Calculations on Al(CH₃) on Cu(111) (supercell area of 0.9 nm²) with rev-vdW-DF2 (remark: the surface itself rearranges; at best metastable in rev-vdW-DF2) yield a work function (12.2 per nm²) of 3.34 eV and a mean Bader charge per adsorbate (12.2 per nm²) of 0.74 e.

Calculations on an adlayer of EtCp on Rh(211) (1.07 nm² cell) with rev-vdW-DF2 yield a work function (0.9 per nm²) of 4.29 eV, a mean Bader charge per adsorbate (0.9 per nm²) of -0.13 e, a work function (1.9 per nm²) of 3.79 eV, a mean Bader charge per adsorbate (1.9 per nm²) of -0.21 e, a work function (2.8 per nm²) of 3.76 eV and a mean Bader charge per adsorbate (2.8 per nm²) of -0.26 e.

Calculations on the NH₂(ads) layer on HfSi(210) (Si-term., b < c < a) (supercell area of 1.07 nm²) with rev-vdW-DF2 (remark: the surface itself rearranges) yield a work function (9.4 per nm²) of 2.84 eV and a mean Bader charge per adsorbate (9.4 per nm²) of -0.64 e.

Calculations on a layer of OH adsorbed on the nickel/silicon-terminated (010) face of NiSi (indexed with b < a < c) (supercell area of 1.16 nm²) with rev-vdW-DF2 (remark: the surface itself rearranges; lies above a mixture of thinner and denser layers in rev-vdW-DF2) yield a work function (9.5 per nm²) of 4.75 eV and a mean Bader charge per adsorbate (9.5 per nm²) of -0.77 e.

Calculations on an adlayer of tmm on Ru(0001) (1.02 nm² cell, tmm: trimethylenemethane) with rev-vdW-DF2 yield a work function (1.0 per nm²) of 4.72 eV, a mean Bader charge per adsorbate (1.0 per nm²) of -0.40 e, a work function (2.0 per nm²) of 4.29 eV, a mean Bader charge per adsorbate (2.0 per nm²) of -0.46 e, a work function (2.9 per nm²) of 4.04 eV and a mean Bader charge per adsorbate (2.9 per nm²) of -0.52 e.

Calculations on SiH₃ on Mo(321) (supercell area of 1.11 nm²) with rev-vdW-DF2 (remark: at best metastable in rev-vdW-DF2) yield a work function (6.3 per nm²) of 4.71 eV and a mean Bader charge per adsorbate (6.3 per nm²) of -0.42 e.

With PBEsol on rescaled r²SCAN geometries, we obtain for a freestanding 0.63 nm (110) film of rhodium aluminide in Pm-3m, cubic (3 atomic layers thick, top surface covered by an ordered hydrogen overlayer at 8 atoms nm⁻²) (remark: this method missed its lab check on elements' work functions) a work function (mean of the top and bottom faces) of 4.91 eV.

Calculations on a coherently strained Pd film on bare ZrN(100) (1 ML film) with r²SCAN+rVV10 yield a work function of 4.79 eV, a shortest distance from the first layer to substrate N of 2.12 Å, a Bader charge per atom of the first layer of -0.35 e, a magnitude of the top layer's Hirshfeld spin moment per atom of 0.00 μB and a top layer's d-band centre relative to the Fermi level of -2.32 eV.

Calculations on C adatom layer on HfN(100) terminated by both Hf and N atoms (supercell area of 1.03 nm²) with rev-vdW-DF2 (remark: the surface itself rearranges; the program warned about an electronic state) yield a work function (7.8 per nm²) of 4.28 eV, a mean Bader charge per adsorbate (7.8 per nm²) of -0.85 e, a work function (9.7 per nm²) of 3.73 eV and a mean Bader charge per adsorbate (9.7 per nm²) of -0.82 e.

Calculations on a lone Ga atom on a free-standing graphene membrane with a divacancy, 4 of its perimeter carbon atoms being replaced by N (as adsorbed, periodic sheet model with 70 atoms) with r²SCAN+rVV10 yield a work function (on the atom's side) of 3.60 eV.

Calculations on an adlayer of CHC on Al-terminated θ-CuAl2(001) (1.46 nm² cell) with rev-vdW-DF2 (remark: the surface itself rearranges; may be far too high, as forms that rebuild the surface were set aside) yield a work function (8.2 per nm²) of 3.55 eV and a work function (9.6 per nm²) of 3.69 eV.

Calculations on Al(110) slab, initially bare, with H surface coverage of 2.2 atoms per square nanometre (0.90 nm² supercell) with r²SCAN+rVV10 (remark: this method missed its lab check on level shifts) yield a work function of 4.57 eV and a change in work function from the unmodified surface of 0.39 eV.